* Si-Si bond cleavage in SiH(SiH3)2-SiH3 (a cluster model of silicon) by F⁻ in aqueous solution, extra explicit waters: 4, etchant: 1 M, mechanism: associative: r2SCAN-D4/SMD//B3LYP-D4 (remark: this method missed its lab check; the change with temperature is unreliable) log10 of the pseudo-first-order Eyring rate constant per bond in s⁻¹ at 80 °C and 1 mol/L etchant -5.6
* scission of the germanium–oxygen bond in Ge(OH)F2-OSiH3 (a molecular model for the oxide of SiGe) by HCl in water, reactants plus 3 explicit H2O, preformed etchant complex conc. 1 M, associative mechanism: PBE0-D3(BJ)/SMD//B3LYP-D4 (remark: this method missed its lab check; the change with temperature is unreliable; another path, with a much lower barrier, may be taken instead) log10 of the Eyring rate constant per bond (s⁻¹) at 80 °C and 1 M preassociated etchant 7.9
* HfF3-NH2 + HF reaction in water (Hf–N cleavage, cluster model of an oxidized Hf nitride surface), 3 additional explicit H₂O, etchant at 1 mol L⁻¹, path starting with binding of the new group at the metal center: r2SCAN-D4/SMD//B3LYP-D4 (remark: this method missed its lab check; the change with temperature is unreliable; the metal has fewer neighbors than in many solids, so may react far more easily than its film; the metal may hold too few waters; ωB97M-V's barriers on metals are below measured ones) log10 of the pseudo-first-order Eyring rate constant per bond in s⁻¹ at 80 °C and 1 mol/L etchant 6.0
* HF2⁻ attack, with NH4⁺, on the Si-Si bond of SiH-Si in water, at a corner site of a ten-atom Si cluster capped with H that models a Si(111) surface, reactants plus 3 explicit H2O, preformed etchant complex conc. 1 M, associative mechanism: LC-ωPBE-D3(BJ)/SMD//B3LYP-D4 (remark: this method missed its lab check; the change with temperature is unreliable; rough, as its top isn't a saddle) log10 of the Eyring rate constant per bond (s⁻¹) at 80 °C and 1 M preassociated etchant -9.4
* aqueous-phase oxidation of Ge(SiH3)(OH)2-SiH3 (a model cluster for SiGe) with H2O2 at the Ge-Si bond, 6 extra explicit H2O, [etchant] = 1 M, multistep oxidation pathway: ωB97M-V/C-PCM//B3LYP-D4 (remark: this method missed its lab check; ωB97M-V's barriers for Ge and SiGe are far above those from measured etch rates) log10 of the pseudo-first-order Eyring rate constant per bond in s⁻¹ at 25 °C and 1 mol/L etchant -3.3
* the aqueous cleavage of the Ta-O bond of TaO(OH)2-OTaO(OH)2 (a cluster model of Ta2O5) by NH2OH (by its O), 3 further explicit waters, etchant at 1 mol/L, a path on which the metal first binds the new group: PBE0-D3(BJ)/SMD//B3LYP-D4 (remark: this method missed its lab check; the change with temperature is unreliable; the metal has fewer neighbors than in many solids, so may react far more easily than its film; the metal may hold too few waters; ωB97M-V's barriers on metals are below measured ones; forms with a further bridge, which can be much lower, were left out) log10 of the pseudo-first-order Eyring rate constant per bond in s⁻¹ at 80 °C and 1 mol/L etchant 4.4
* the aqueous cleavage of the Si-H bond of SiF3-H by F⁻ with NH4⁺, 3 further explicit waters, etchant at 1 mol/L, its parts already together, associative path: PBE0-D3(BJ)/SMD//B3LYP-D4 (remark: this method missed its lab check; the change with temperature is unreliable) log10 of the Eyring rate constant per bond (s⁻¹) at 80 °C and 1 M preassociated etchant 3.6
* Ga-P bond breaking by H3PO4(aq) in GaP modeled as a Ga(OH)2(H2O)-PH2 cluster, 2 additional explicit H₂O, etchant at 1 mol L⁻¹, path starting with binding of the new group at the metal center: ωB97M-V/C-PCM//B3LYP-D4 (remark: this method missed its lab check; the change with temperature is unreliable; the metal has fewer neighbors than in many solids, so may react far more easily than its film; the metal may hold too few waters; ωB97M-V's barriers on metals are below measured ones) log10 of the pseudo-first-order Eyring rate constant per bond in s⁻¹ at 80 °C and 1 mol/L etchant 2.9, log10 of the pseudo-first-order Eyring rate constant per bond in s⁻¹ at 160 °C and 1 mol/L etchant 4.7
* Si-H cleavage, SiH2(GeH3)-H cluster for SiGe, HF with H3O⁺, aqueous, adduct-free direct pathway, 1 M etchant as a preformed complex, 3 added explicit waters: DLPNO-CCSD(T)/CBS//B3LYP-D4 plus ωB97M-V/SMD solvation (remark: this method missed its lab check; the change with temperature is unreliable) log10 of the Eyring rate constant per bond (s⁻¹) at 80 °C and 1 M preassociated etchant -4.5
* oxidation by aqueous peracetic acid plus HF of the Si-Si back bond of SiH(OH)-Si on an edge of an H-capped Si10 cluster ((100) model), extra explicit H2O: 3, etchant: 1 M and preassociated, oxidation: multistep: PBE0-D3(BJ)/SMD//B3LYP-D4 (remark: this method missed its lab check; the change with temperature is unreliable) log10 of the Eyring rate constant per bond (s⁻¹) at 80 °C and 1 M preassociated etchant 0.7
* the aqueous cleavage of the Si-N bond of Si(SiH3)3-NHSiH3 (a cluster model of silicon-rich nitride) by acid hydrolysis with H3O⁺, 3 further explicit waters, etchant at 1 mol/L, associative path: r2SCAN-D4/SMD//B3LYP-D4 (remark: this method missed its lab check; the change with temperature is unreliable; rough, as its top isn't a saddle; ωB97M-V's Si-N barriers are far below those from measured etch rates) log10 of the pseudo-first-order Eyring rate constant per bond in s⁻¹ at 80 °C and 1 mol/L etchant 3.9, log10 of the pseudo-first-order Eyring rate constant per bond in s⁻¹ at 160 °C and 1 mol/L etchant 4.1
* aqueous hydrolysis of the silicon model compound Si(SiH3)(OH)2-SiH3 at the Si-Si bond, 1 additional explicit water molecule(s), neat water, associative pathway: ωB97M-V/C-PCM//B3LYP-D4 (remark: this method missed its lab check; the change with temperature is unreliable) lg(k/s⁻¹) per bond from Eyring theory in pure H2O at 80 °C -5.4, lg(k/s⁻¹) per bond from Eyring theory in pure H2O at 160 °C -3.3